First-principles data

Formula, Symmetry, Method, Calculated band gap [eV]
Au4AgGa, Cmmm, PBEsol, 0.00